Calculations on the transition state for diffusion of F into the Ni/Si-terminated NiSi(111) surface (axes b < a < c, the most weakly bound atom of an adsorbed layer of 10.4 F atoms/nm² (8 per cell), with the others left on the surface, between its most stable site on the surface and that up to 2.15 Å deep) with rev-vdW-DF2 (remark: the saddle leads to a state with another adatom moved) yield a maximal host-lattice displacement u$_{max}$ produced jointly by all F atoms in the cell of 1.02 angstrom and an E$_{strain}$ of the host lattice (whole cell, due to all F atoms) of 3.08 eV. Calculations on an O atom (neighbours Ga at 1.78 Å (which has 3 O), Zn at 1.94 Å (4 O), Zn at 2.05 Å (4 O); 2.56 Å from the defect) at an O vacancy (charge +2; the missing O was bonded to 1 Ga and 2 Zn; nearest metals Zn at 2.1 Å, Zn at 2.1 Å, Ga at 2.5 Å, Zn at 2.9 Å and Zn at 3.3 Å) in amorphous ternary oxide containing gallium and zinc in a mole ratio of 1 to 2 with LAK with a full core hole on r²SCAN geometries (remark: such values missed their lab check; a learned potential made the glass; includes a lasting rearrangement of the glass) yield a shift in the O K-edge absorption threshold with respect to the same atom without the defect of -0.78 eV and a shift of the intensity-weighted mean energy of the O K-edge absorption vs. the same atom with the defect absent of -0.37 eV. With harmonic transition-state theory on optB88-vdW//rev-vdW-DF2, we obtain for the reaction HF* → F* + H* on Si-terminated PtSi(011) (axes b < a < c) precovered with 5.7 F per nm² (1.58 nm² cell) (remark: the same calculation in rev-vdW-DF2 missed its lab check on clean surfaces' barriers; the surface itself rearranges; the layer rearranges into a lower form than its reference; counts from the reactant's rearranged layer; the top may be too high, as its layer is in a higher form than the reactant's) a decadic logarithm of the forward rate coefficient in s⁻¹ at 200 °C of 0.6, a decadic logarithm of the forward rate coefficient in s⁻¹ at 300 °C of 2.6 and a decadic logarithm of the forward rate coefficient in s⁻¹ at 400 °C of 3.9. With HSE, we obtain for the Y–Zr complex (YAl–ZrAl) in alpha-Al$_2$O$_3$ (charge 0, spin 1/2, about C3 symmetry, nucleus: Y with 6 O at 2.08 to 2.28 Å, part of the defect, 2.86 Å from the atom with the most spin) (remark: hardly checked against measurements for such a metal; the isotropic part lacks core polarization) a ⁸⁹Y Fermi contact coupling a$_{iso}$ of -5.96 MHz and a ⁸⁹Y dipolar hyperfine coupling constant T (A∥ = A$_{iso}$ + 2T) of -0.88 MHz. With LAK on r²SCAN geometries, we obtain for InGaZnO$_4$ (space group R3m) with 4% Nb substitution on the Ga sublattice (4.9×10²⁰ cm⁻³) (crystal with Ga and Zn in separate layers, periodic array of neutral dopants, at the undoped r2SCAN lattice, site symmetry m, no spin-orbit coupling) (remark: the same calculation in HSE06 missed its lab check) an electron Drude effective mass of 0.426 mₑ and an unscreened Drude plasma energy of 1.78 eV. With G0W0@ωB97X-D3(BJ)//ωB97X-D3(BJ), we obtain for gaseous SiCl2(CO) (name: carbonyldichlorosilicon) (remark: not checked against measurements) a binding energy of occupied level 10, counted from the highest, with levels of like energy grouped of 20.5 eV, a binding energy of occupied level 11, counted from the highest, with levels of like energy grouped of 24.9 eV, a binding energy of occupied level 12, counted from the highest, with levels of like energy grouped of 25.6 eV and a binding energy of occupied level 13, counted from the highest, with levels of like energy grouped of 36.7 eV. Calculations on the oxidation of the Si–H bond in SiH$_2$(OH)-H by peracetic acid in aqueous solution (3 further explicit waters, etchant at 1 mol/L, multistep oxidation) with LC-ωPBE-D3(BJ)/SMD//B3LYP-D4 (remark: this method missed its lab check; the change with temperature is unreliable) yield a base-10 logarithm of the per-bond Eyring rate in s⁻¹ at 80 °C and an etchant concentration of 1 mol L⁻¹ of -5.4. Calculations on the band of the bend of OH bonded to Hf and two La (the highest in wavenumber of 3 such; one mode per cell) at the reacting site before the step O-H* + O-HfCl3* → (O)2HfCl2* + HCl (earlier: HfCl4 binds at O-H and loses Cl as HCl) on hydroxylated hexagonal La$_2$O$_3$(0001) surface with 10.0 OH/nm² (1.2 nm² cell) with rev-vdW-DF2 (remark: not checked against measurements; one of several forms of this termination) yield a surface-normal component of the infrared intensity per cell of 60 km/mol. With optB88-vdW//rev-vdW-DF2, we obtain for the cleavage of C$_2$H$_6$* into C$_2$H$_5$* and H* on the Al/Cu-terminated (101) surface of θ-phase CuAl$_2$ (remark: the same calculation in rev-vdW-DF2 missed its lab check) a reaction barrier measured from the adsorbed reactant of 1.63 eV and a transition-state energy referenced to the vapour-phase reactant of 1.38 eV. With harmonic transition-state theory on rev-vdW-DF2, we obtain for SiHCl$_3$* → SiCl$_3$* + H* on CoSi$_2$(111), Si-terminated, 1.8 PF$_3$ nm⁻² precoverage (1.12 nm² cell) (remark: this method missed its lab check on clean surfaces' barriers; DFT didn't follow the whole path; may be too fast, as any rise to the separated fragments isn't counted) a decadic logarithm of the forward rate coefficient in s⁻¹ at 200 °C of 5.8, a decadic logarithm of the forward rate coefficient in s⁻¹ at 300 °C of 6.9, a decadic logarithm of the forward rate coefficient in s⁻¹ at 400 °C of 7.7 and a log₁₀ of the reaction probability per gas-surface collision at 300 °C, without blocking by the layer of -5.2. With r²SCAN-D4//ωB97X-D3(BJ), we obtain for the gas-phase dissociative electron attachment e⁻ + Cu(nacnac)(C2H4) → Cu(C2H4)⁻ (as loosely held pieces) + nacnac (nacnac: N,N'-dimethyl-2,4-pentanediiminato) (remark: not checked against measurements) a thermochemical threshold at 0 K of 4.03 eV. Calculations on interstitial Li in α-quartz SiO2 in P3221 (charge +1, C2 symmetry, local vibrational mode: the only one, mostly of atoms other than the defect's Li, in a phonon gap) with RPBE at r²SCAN's lattice (remark: its lab check passed, but had no case like this) yield a wave number within the harmonic approximation of 944 cm⁻¹. Calculations on an interstitial N atom beneath the Mo(111) surface (the most weakly bound atom of an adsorbed layer of 5.8 N atoms/nm² (3 per cell), with the others left on the surface, most stable site up to 2.15 Å deep) with RPBE on rescaled rev-vdW-DF2 geometries (remark: the same calculation in rev-vdW-DF2 missed its lab check on pure metals) yield an energy referenced to nitrogen adsorbed on the surface of 1.22 eV. Calculations on Co(tmeda)Cl$_2$(ads) + H(ads) → Co(tmeda)Cl(ads) + HCl(ads) on Co(0001) (tmeda: tetramethylethylenediamine) with rev-vdW-DF2 (remark: this method puts whole depositions too far uphill; a bond is so stretched that an adsorbate may be little more than its pieces; a pose with a barely broken bond is lower) yield a ΔE$_{rxn}$ (species adsorbed separately) of 1.76 eV. With r²SCAN on rescaled PBEsol geometries, we obtain for a suspended (100)-oriented film, 1.73 nm in thickness, of Ni in #225 (10 atomic layers, 300 K, current along [001]) (remark: not checked against measurements; a lower magnetic state may have been missed) a ballistic conductance per unit width for a Fermi level shift of -0.2 eV of 31.6 G₀/nm, a ballistic conductance per unit width for a Fermi level shift of -0.1 eV of 32.1 G₀/nm, a ballistic conductance per unit width for a Fermi level shift of +0.1 eV of 35.4 G₀/nm and a ballistic conductance per unit width for a Fermi level shift of +0.2 eV of 32.5 G₀/nm. With PBEsol ΔSCF on r²SCAN+rVV10 geometries, we obtain for a Cl atom (bonded to Ge, and to Hf of the surface) of intact adsorbed GeCl4 on hydroxylated monoclinic HfO2(-111), with 2.3 terminal OH and 2.3 bridging OH per nm² (coverage 0.76 per nm²) (remark: its lab check passed, but had no case like this; at best metastable, as a reacted form is lower) a Cl 2p3/2 core ionization energy (relative to the vacuum level of the surface with no adsorbate, calibrated using one experimental peak) of 203.78 eV. Calculations on an O atom (bonded to 2 In and 2 Ga at 1.91 to 2.27 Å) in amorphous ternary oxide containing indium and gallium in a mole ratio of 1 to 2 (defect-free, quenched sample 7) with r²SCAN (remark: such values missed their lab check; a learned potential made the glass) yield an oxygen-17 quadrupolar coupling C_Q of -3.33 MHz and a quadrupolar asymmetry parameter η$_Q$ of 0.84. With r²SCAN with a full core hole, we obtain for an O atom (neighbours Zn at 1.87 Å (which has 4 O), Zn at 1.91 Å (4 O), Zn at 1.92 Å (4 O)) in amorphous oxide with a metal composition of In:Ga:Zn = 1:3:6 (defect-free, quenched sample 7, 1 eV broadening, energy scale calibrated to ZnO's measured peak) (remark: not checked against measurements; a learned potential made the glass) an O K-edge absorption cross section at the 1st of 6 peaks of 0.79 Mb, a σ$_{peak}$ (O K-edge, 2nd of 6 peaks) of 0.84 Mb, an O K-edge XAS peak height (absolute cross section, 3rd of 6 peaks) of 0.92 Mb, a σ$_{peak}$ (O K-edge, peak 4 of 6) of 0.51 Mb, a σ$_{peak}$ (O K-edge, peak 5 of 6) of 0.44 Mb and a σ$_{peak}$ (O K-edge, peak 6 of 6) of 0.45 Mb. With r²SCAN, we obtain for an O atom (bonded to 2 Ga and 1 Zn; 3.21 Å from the defect) at interstitial H (charge -1; as H on metal; nearest metals Zn at 1.6 Å, Zn at 1.8 Å, Ga at 2.8 Å, Zn at 2.9 Å and Zn at 2.9 Å) in amorphous ternary oxide containing gallium and zinc in a mole ratio of 1 to 1 (remark: not checked against measurements; a learned potential made the glass; usually not the lowest form at this charge; without the cell's charged background, about 0.2 eV higher per unit of positive charge; with the core hole its sign may differ) an O 1s binding energy shift in the initial-state approximation, relative to the O mean in the pristine film of -0.86 eV and an O 1s binding energy shift in the initial-state approximation, relative to the same atom without the defect of -0.02 eV. Calculations on N_O point defect close to the interface of amorphous HfO$_2$ on amorphous InGa$_3$Zn$_2$O$_8$ (5.5 Å into the amorphous HfO2 from interface 1, at a site bonded to 4 Hf) with HISS (remark: one site in one model; shallow levels aren't counted; includes a wider rearrangement of the stack; a more oxidized form may be more stable) yield an energetically favored charge state with the Fermi level at the top of the valence band of amorphous InGa$_3$Zn$_2$O$_8$ of 5 e and a stable defect charge for the Fermi level at the bottom of the conduction band of amorphous InGa$_3$Zn$_2$O$_8$ of -1 e. Calculations on a W vacancy near the interface of amorphous Al2O3 on monolayer WSe2 (3.2 Å into the monolayer WSe2 from interface 2, at a site bonded to 6 Se) with r²SCAN+rVV10 (remark: one site in one model; the carrier is trapped on other atoms nearby; the same calculation in HSE06 missed its lab check) yield a trap level E$_t$(0/-1) measured from E$_V$ of the WSe$_2$ monolayer of 0.35 eV. Calculations on an O atom (bonded to 4 In; 2.85 Å from the defect) at an O vacancy with one H 3.4 Å away (charge -1; as H on metal; the missing O was bonded to 3 In and 1 Zn; the metals nearest to the vacant site are In at 1.7 Å, In at 2.0 Å, In at 2.4 Å, In at 2.5 Å and Zn at 3.7 Å) in amorphous ternary oxide containing indium and zinc in a mole ratio of 5 to 1 with r²SCAN (remark: not checked against measurements; a learned potential made the glass; the structure isn't a minimum in HSE06; it may ionize in a larger cell; metals trap two of the electrons, and in HSE06 such forms are almost never as stable as charge +1; without the cell's charged background, about 0.2 eV higher per unit of positive charge; with the core hole its sign may differ) yield an O 1s binding energy shift in the initial-state approximation, relative to the O mean in the pristine film of 0.19 eV and an O 1s binding energy shift in the initial-state approximation, relative to the same atom without the defect of 0.22 eV. Calculations on a Zn atom (with a share of the trapped electrons; neighbours O at 1.95, 1.97 and 2.06 Å; nearest metal Zn at 2.52 Å; 4.14 Å from the defect) at interstitial H (charge -1; as a hydroxyl; nearest metals Zn at 2.3 Å, Zn at 2.4 Å, Zn at 2.6 Å, Ga at 2.6 Å and Zn at 2.6 Å) in amorphous Ga-Zn oxide (Ga:Zn = 1:5) with HSE06 ΔSCF on r²SCAN geometries (remark: not checked against measurements; a learned potential made the glass; metals trap two of the electrons, and in HSE06 such forms are almost never as stable as charge +1; includes a lasting rearrangement of the glass; without the cell's charged background, about 0.2 eV higher per unit of positive charge) yield an E$_B$(Zn 2p) − ⟨E$_B$(Zn 2p, defect-free film)⟩ of 0.11 eV. Calculations on aq. HO$_2$⁻ oxidation of SiH$_2$(GeH$_3$)-GeH$_3$ (Si-Ge bond, cluster model for SiGe) (4 further explicit waters, etchant at 1 mol/L, multistep oxidation) with ωB97M-V/SMD//B3LYP-D4 (remark: this method missed its lab check) yield a ΔG$_{RC}$ relative to isolated reactants (T = 25 °C) of 19.7 kJ mol⁻¹, a G$_{rel}$ of the 1st TS (forming Si–O bond, 25 °C, zero at separated reactants) of 34.6 kJ mol⁻¹, a Gibbs free energy change for forming the intermediate adduct from the separated reactants at 25 °C of 17.3 kJ mol⁻¹, a Gibbs free energy change from the free reactants to the second transition state (Ge–O bond forms as the Si–Ge and O–O bonds break and hydrogen is transferred) at 25 °C of 50.1 kJ mol⁻¹ and a product-complex free energy at 25 °C, referenced to the free reactants of -416.9 kJ mol⁻¹.